Simulation summary

C interstitial near the 4H-SiC(11-20)/nitrided SiO2 interface, in a-SiO2, 5.3 Å from interface 2, bonded to 1 O + 1 Si for q = +2 and 1 O + 2 Si for q = -1 by HSE06 (remark: one site in one model; this method missed its lab check) => C-13 A_iso for the atom with the most unpaired spin in the -1 charge state 37.2 MHz